Computed values

1. SnTe2 (P-3m1): r2SCAN+D3(BJ) E_form -0.14 eV/atom
2. Au4CuSn4 (I-42m, tetragonal): DFT (PBEsol) E_form -0.11 eV/atom
3. Hf3V2Se9Te (P3m1, trigonal): MS-B86bl (remark: doubtful: it includes the strain energy of another functional's geometry) E_form -0.99 eV/atom
4. MgCdHg2Se4 (I-42m): SevenNet-0 (machine-learned potential) E_form -0.55 eV/atom
5. NbTiW4CN5 (Pm): MACE-MPA-0 (machine-learned potential) E_form -0.54 eV/atom
6. Zr2ScRh3 (Immm): r2SCAN meta-GGA E_form -0.92 eV/atom
7. Be2GeSiBi4 (I-4): HSE06 hybrid DFT (remark: doubtful: it includes the strain energy of another functional's geometry) E_form 0.24 eV/atom
8. HfNbSnS6 (Cm): rev-vdW-DF2 E_form -1.09 eV/atom
9. IrNi3Cu4 (Cmm2, orthorhombic): MACE-MPA-0 (machine-learned potential) E_form 0.07 eV/atom
10. HfSnS2Se2 (P2/m, monoclinic): r2SCAN+rVV10 (remark: doubtful: it includes the strain energy of another functional's geometry) E_form -1.08 eV/atom
11. USn (R-3m, rhombohedral): HSE06 hybrid DFT (remark: doubtful: it relaxed to a cell whose proportions differ from the given one's by over 8%) E_form -0.26 eV/atom
12. Cr3Au (Pm-3n, cubic): r2SCAN+rVV10 E_form 0.55 eV/atom
13. Pt7Ag (Fm-3m): DFT (PBEsol) E_form -0.01 eV/atom
14. MgIn2SiTeSe3 (Cm, monoclinic): DFT-LDA (remark: doubtful: it includes the strain energy of another functional's geometry) E_form -0.52 eV/atom
15. As2Sb2Se3Te3 (Imm2, orthorhombic): PET-OMat-S (machine-learned potential) E_form 0.04 eV/atom
16. ScSCl (Pmmn, orthorhombic): rev-vdW-DF2 E_form -2.19 eV/atom